DFT results

r2SCAN+rVV10 gives K$_{3}$TlIn$_{2}$Cl$_{6}$ [No. 12] an electron density of states mass of 0.50 m_e, an effective density of conduction states at 300 K of 8.9e+18 per cm³, a distance to the next conduction band of 0.23 eV, a hole mass of 12 m_e, a hole density of states mass of 17 m_e and an effective density of valence states at 300 K of 1.7e+21 per cm³.

r2SCAN meta-GGA gives YCu5Au7 [Imm2] a plasma frequency of 4.92 eV, a rms Fermi velocity of 7.13 ×10⁵ m/s, a resistivity times mean free path of 15.4 ×10⁻¹⁶ Ω m², a lowest plasma frequency of 4.39 eV, a highest plasma frequency of 5.20 eV and a resistivity times mean free path along best axis of 14.4 ×10⁻¹⁶ Ω m².